Computed values

| Compound | Space group | Case | Theory | Remark | Result |
|---|---|---|---|---|---|
| Ir | Fm-3m | Hf on Ir's site at the 1/2⟨110⟩ edge dislocation, Burgers vector 1/2⟨110⟩, line along ⟨112⟩, glide plane (111), one defect per 9.4 Å of line | GGA-PBEsol | - | distance from Hf to its nearest atom (at the core) 2.66 Å; Löwdin charge of Hf (at the core) -0.01 e; distance of its best site from the core's centre 3.4 Å; excess Voronoi volume of its best site in the clean core 8.3 % |
| a-SiO2 (4.1 OH/nm²) | - | reaction O-H* + Ru(PhEt)(Et-chd) → O-Ru(PhEt)(Et-chd·H)* (Ru(PhEt)(Et-chd) = (1-ethyl-1,4-cyclohexadiene)(ethylbenzene)ruthenium) at a full inhibitor layer of trimethoxy(propyl)silane (bound by Si(nPr)(OMe)3 + H* → SiC5H13O2* + CH4O; 2.8 per nm²), less one molecule per cell,, cell footprint 1.45 nm², gas pressure set to 10 Pa | transition-state theory on optB88-vdW//r²SCAN+rVV10 | not checked against measurements; from a constrained structure, not a true saddle; one patch of a glass that a learned potential made; the slab has a lower form; with estimated vibrations | Arrhenius activation energy of the reaction from the adsorbed state (250 °C) 2.26 eV; log10 of the rate constant of the reaction from the adsorbed state in s⁻¹ (250 °C) -8.8; log10 of the reverse rate constant in s⁻¹ (250 °C) 1.6; log10 of the forward rate per site in s⁻¹, ignoring the reverse reaction (250 °C) -12.0 |
| reduced-density amorphous InGaZnO4 (ρ = 5.53 g cm⁻³) | - | O atom (neighbours Zn at 1.90 Å (which has 4 O), In at 2.09 Å (5 O), In at 2.10 Å (6 O); 2.92 Å from the defect) at an O vacancy (charge +1; the missing O was bonded to 2 In and 1 Zn; nearest metals In at 2.1 Å, In at 2.1 Å, Zn at 2.7 Å, Zn at 3.6 Å and Zn at 3.7 Å) | HSE06 on r²SCAN geometries | not checked against measurements; a learned potential made the glass; it may ionize in a larger cell; this form is never the stable one in HSE06 | isotropic ¹⁷O hyperfine coupling -65.0 MHz; principal ¹⁷O hyperfine value (smallest in size) -58.0 MHz; principal ¹⁷O hyperfine value (middle in size) -58.3 MHz; principal ¹⁷O hyperfine value (largest in size) -78.6 MHz |
| amorphous Si3N4 with 4.3 NH2 and 4.3 NH per nm² | - | hexafluoroacetylacetone (enol) adsorbed, 1.16 nm² cell | r²SCAN+rVV10 | not checked against measurements; one patch of a glass that a learned potential made; the slab has a lower form | molecular adsorption energy (negative if bound) -0.87 eV |
| hafnia | P21/c | baddeleyite cell with a < b < c and monoclinic angle 100°, strained equibiaxially in tension in (100), out-of-plane dimension free to relax | RPBE | - | mean in-plane true stress (at 3.2% biaxial strain) 8.08 GPa; mean in-plane true stress (at 4% biaxial strain) -7.61 GPa |
| CCC(C)O(ads) → CCO(ads) + C2(ads) on Mo(110) | - | - | harmonic transition-state theory on RPBE//rev-vdW-DF2 | - | log10 of the forward rate constant in s⁻¹ (200 °C) 12.6; log10 of the forward rate constant in s⁻¹ (300 °C) 12.9; log10 of the forward rate constant in s⁻¹ (400 °C) 13.1; log10 of the backward rate constant in s⁻¹ (300 °C, per site at unit coverages) 3.0 |
| second intermediate in the aqueous cleavage of the Al-O bond of Al(OH)2(H2O)-OSi(OH)3 (a cluster model of a silicate of Al) by H2PO4⁻ | - | 3 further explicit waters, etchant at 1 mol/L, a path on which the metal first binds the new group; at this point: with the bond whole and a new group other than water on the metal | B3LYP-D4/C-PCM | - | Al-O distance (bond to the leaving group) 1.956 Å |
| sublimation Ir2(cod)2(OEt)2(s) → Ir2(cod)2(OEt)2(g) | - | molecular crystal, sp. gr. P2/c, Z(primitive) = 2 | rev-vdW-DF2 | this method missed its lab check on differences between like compounds; this functional's sublimation energies depend on the pseudopotentials | static sublimation energy (no vibrations) 150.7 kJ/mol; sublimation enthalpy at 298 K (estimated as the static energy minus 2RT) 145.8 kJ/mol; energy to separate the crystal into unrelaxed molecules 154.3 kJ/mol; energy change of a free molecule on relaxing from its shape in the crystal -3.5 kJ/mol |
| gas-phase reaction Mo(cyclo[CH2CHCHCHCHCHCH])(CO)2 + Si(NH2)4 → MoH(cyclo[CH2CHCHCHCHCHCH])(NHSi(NH2)3)(CO)2 | - | second reactant: a molecular model of an amino group; surface modeled: silicon nitride | ωB97X-D3(BJ) | - | activation entropy at 298 K and 1 bar (from separated reactants, singlet path) -175.7 J/(mol K); zero-point contribution to the activation enthalpy (from separated reactants, singlet path) -9.1 kJ/mol |
| Cu native-oxide surrogate, Cu2O(100) with 5.6 bridging OH per square nanometer | - | reaction [C2H5O]* + MoCl5 → Cl* + [C2H5O]MoCl4 at a full inhibitor layer of ethanol (bound by EtOH + OH* → C2H5O* + H2O; 5.6 per nm²), less one molecule per cell,, simulation cell cross-section 1.43 nm² | rev-vdW-DF2//r²SCAN+rVV10 | not checked against measurements; in the adsorbed product the ligand only bridges to the surface; other bonds change too | reaction energy (from the separated reactants to the adsorbed products) -1.35 eV |
| B4 zinc oxide | - | point defect Ag_Zn, charge 0, spin 1/2, about C3v symmetry, nucleus: O with 4 Zn at 1.98 to 2.00 Å, 3.17 Å from the atom with the most spin | PBEsol on HSE06 geometries | - | isotropic ¹⁷O hyperfine coupling a -5.16 MHz; axial ¹⁷O hyperfine coupling b (A∥ = a + 2b) -0.19 MHz; quadrupole coupling eQVzz/h of ¹⁷O 0.23 MHz; net spin on the atom (in its Voronoi cell) 0.005 electrons |
| In-Ga-Zn oxide (amorphous, 1:3:2 metal atomic ratio) | - | O atom (bonded to 2 Ga and 1 Zn; 3.85 Å from the defect) at an O vacancy holding one H (charge +1; as H on metal; the missing O was bonded to 1 In, 1 Ga and 1 Zn; nearest metals Zn at 1.8 Å, In at 2.2 Å, Ga at 2.7 Å, Zn at 3.3 Å and Zn at 3.7 Å) | r²SCAN | such values missed their lab check; a learned potential made the glass | quadrupole coupling C_Q of ¹⁷O 3.99 MHz; field-gradient asymmetry η 0.67 |
| gas-phase reaction WCl5(NMe2) → WCl5 + NMe2 | - | - | a collision-limit estimate on r²SCAN-D4//PBE0-D3(BJ) | not checked against measurements; spin-orbit coupling is treated only roughly | log10 of an upper bound on the high-pressure rate constant in s⁻¹ (200 °C) -3.9; log10 of an upper bound on the high-pressure rate constant in s⁻¹ (300 °C) 0.1; log10 of an upper bound on the high-pressure rate constant in s⁻¹ (400 °C) 2.9 |
| Cl-decorated O vacancy near the interface of amorphous SiO2 on amorphous InGaZnO4 | - | 3.3 Å deep in a-InGaZnO4, measured from interface 1 | HISS | one site in one model; shallow levels aren't counted; includes a wider rearrangement of the stack | stable charge across the gap of amorphous InGaZnO4 1 e |
| CH3C(O)NC(ads) → CH3CO(ads) + CN(ads) on Ru(0001) | - | - | optB88-vdW//rev-vdW-DF2 | not checked against measurements | reaction energy (each species adsorbed separately) 0.11 eV |
| oxygen vacancy in amorphous In–Ga–Zn–O (In:Ga:Zn = 1:2:1) | - | - | HISS | a learned potential made the glass; not checked against measurements | standard deviation over samples of the transition level (+2/0, between each charge's most stable site) 0.21 eV |
| aluminum | Fm-3m | Al-site Nb at the (111) ISF, relative to the bulk site | r²SCAN (VASP) | not checked against measurements; the reference site may not be converged | site energy (1.2 Å from the fault's middle, in hexagonal stacking) -0.130 eV; site energy (3.5 Å from the fault's middle, in cubic stacking) -0.034 eV; site energy (5.8 Å from the fault's middle, in cubic stacking) -0.016 eV; site energy (10.4 Å from the fault's middle, in cubic stacking) -0.070 eV |
| (001)-(2×1) surface of Si with a Ge surface layer one atom thick, clean away from the reaction site | - | reaction SiH2* → SiH* + H* (decomposition of an adsorbed fragment; the group's H moves to a surface Ge atom that is two bonds from its site) bridging the two atoms of one dimer (Ge and Ge), periodic surface cell, 2.36 nm² | rev-vdW-DF2//r²SCAN+rVV10 | not checked against measurements; the path was followed in a higher electronic state | reaction energy 0.65 eV |
| amorphous oxide of In and Zn in the atomic ratio 1:2 | - | O atom (neighbours Zn at 1.96 Å (which has 4 O), Zn at 1.97 Å (4 O), Zn at 2.01 Å (4 O), Zn at 2.02 Å (4 O); 2.6 Å from the defect) at interstitial H (charge 0; as H on metal; nearest metals Zn at 1.7 Å, In at 2.4 Å, Zn at 2.8 Å, In at 2.9 Å and Zn at 3.1 Å) | r²SCAN | a learned potential made the glass; the structure isn't a minimum in HSE06; this form is never the stable one in HSE06 | isotropic ¹⁷O hyperfine coupling -24.6 MHz; principal ¹⁷O hyperfine value (smallest in size) -8.2 MHz; principal ¹⁷O hyperfine value (middle in size) -8.4 MHz; principal ¹⁷O hyperfine value (largest in size) -57.2 MHz |
| Si(111), with one H on each top Si atom | - | etch step (*Si)SiCl3 + HCl(g) → *SiH + SiCl4(g) (HCl breaking the last Si-Si back bond), 1.15 nm² cell | ωB97M-V//r²SCAN+rVV10 with a CCSD(T) cluster correction | r2SCAN+rVV10 missed its lab check on barriers | activation barrier (from the adsorbed state) 2.47 eV; transition-state energy (relative to the separated reactants) 2.27 eV; reverse barrier (from the adsorbed products) 2.88 eV; overall barrier (largest rise from any state to a later one, desorption included) 2.47 eV |
| interstitial H near the interface of SiO2 on Si(110) | - | 5.2 Å into the amorphous SiO2 from interface 2, bonded to 1 O at charge +1, bonded to 1 Si at charge -1 | HSE06 | one site in one model | net spin moment (charge state +1) 0.00 μB; length of the H atom's shortest bond, to O (charge state +1) 0.989 Å; intrinsic atomic orbital (IAO) charge of the H atom (charge state +1) 0.44 e |
| gaseous GaMe(NMe2)2 | - | name: bis(dimethylamido)(methyl)gallium | ωB97M-V//ωB97X-D3(BJ) | - | vertical ionization energy 7.63 eV |
| CoCp2 adsorbed on TiN(111), with a full layer of O in the places of the next N, and H on one O in three | - | non-dissociative adsorption, θ = 1.08 nm⁻² | r²SCAN+rVV10 | an idealized termination | shortest nonbonded distance from adsorbate Co to surface H 2.75 Å; largest change in Co-C bond length on adsorption -0.024 Å |
| 1.56 at.% C-substituted Ge (Fd-3m, impurity density 6.8×10²⁰ cm⁻³) | - | periodically repeated neutral dopants, lattice constants fixed at the undoped r2SCAN values, no SOC, L-point conduction band edge | TASK on r²SCAN geometries | not checked against measurements | dopant scattering potential for electrons (rms matrix element times cell volume, between states 0.96 Å⁻¹ apart and 0.02 eV from the band edge) 240 eV Å³ |
| rutile GeO2 | P42/mnm | N on O's site, neutral, 1 unpaired electron, 1e20 defects/cm³, averaged over directions | r²SCAN + T-matrix and Boltzmann transport | this method missed its lab check; leaves out scattering by the defect's spin or reorientation | lattice thermal conductivity at 300 K (with only the defect's mass change) 53.5 W/(m K); lattice thermal conductivity at 300 K (with only the defect's force-constant change) 52.2 W/(m K) |
| a-Ta2O5 (4.7 OH/nm²) | - | reaction [C2H5O]* + Hf(NMe2)4 → NMe2* + [C2H5O]Hf(NMe2)3 (Hf(NMe2)4 = tetrakis(dimethylamido)hafnium) at a full inhibitor layer of ethanol (bound by EtOH + OH* → C2H5O* + H2O; 4.7 per nm²), simulation cell cross-section 1.27 nm² | optB88-vdW//r²SCAN+rVV10 | not checked against measurements; from a constrained structure, not a true saddle; one patch of a glass that a learned potential made; the products lie above the transition state; the slab has a lower form | transition-state energy (relative to the separated reactants) -0.64 eV |
| Si–O bond-breaking reaction of water with SiF3-OSiH3 (a cluster mimicking SiO2) promoted by H2PO4⁻(aq) | - | 3 additional explicit H₂O, etchant at 1 mol L⁻¹, associative reaction path | LC-ωPBE-D3(BJ)/SMD//B3LYP-D4 | this method missed its lab check | Gibbs energy of the product complex relative to the separated reactants (25 °C) 0.4 kJ/mol |
| In-Ga-Zn oxide (amorphous, 1:1:4 metal atomic ratio) | - | Zn atom (bonded to 4 O at 1.94 to 2.05 Å), quenched structure 3, no defects | r²SCAN with semicore states | such values missed their lab check; a learned potential made the glass | quadrupole coupling C_Q of ⁶⁷Zn -20.9 MHz |
| Cu at the coincidence interface between Ru(0001) and β-Si3N4(0001) | - | most energetically favourable site, 1 impurity atom per 1.58 nm², cell matching 25:3, misorientation 30°, strain on Si3N4 2.6%/2.6% | r²SCAN | an idealized interface, with no sites tried inside the Si3N4 | shortest Cu-Ru distance from the solute 2.59 Å; shortest Cu-Si distance from the solute 2.91 Å; shortest Cu-N distance from the solute 3.01 Å; Bader charge of the Cu solute 0.13 e; Hirshfeld magnetic moment of the Cu solute 0.00 μB; Voronoi volume of the Cu solute 15.2 Å³ |
| W(110)-(2×1)-O (0.5 ML, threefold hollow sites) | - | reaction Hf(NEtMe)4 → C12H31HfN4* + H* (by C-H scission, on the surface's metal atoms; Hf(NEtMe)4 = tetrakis(ethylmethylamido)hafnium), simulation cell cross-section 1.13 nm² | optB88-vdW//r²SCAN+rVV10 | not checked against measurements | reaction energy (from the separated reactants to the adsorbed products, with the surface annealed) -2.82 eV |
| pristine RuAl(110) | - | surface Ru atom (bonded to 6 Al and 4 Ru, and to O of the adsorbate; level with the adsorbate-free surface's top heavy atom; one of 2 alike) beside intact adsorbed OH, coverage 1.00 × 10¹⁴ cm⁻² | RPBE ΔSCF on r²SCAN+rVV10 geometries | its lab check passed, but had no case like this; its calibration, in a metal, may not carry over | core-level Ru 3d5/2 binding energy (from the Fermi level, calibrated to one measured line) 278.68 eV |
| Si–O bond cleavage in Si(OH)F2-OSiH3 (a cluster model of SiO2) by HF together with H3O⁺ in aqueous solution | - | microsolvated by 3 additional H2O, c(preassociated etchant) = 1 mol/L, associative path | ωB97M-V/C-PCM//B3LYP-D4 | this method missed its lab check; the change with temperature is unreliable | log10 of the Eyring rate per bond in s⁻¹ (80 °C, 1 mol/L of preassociated etchant) 2.7 |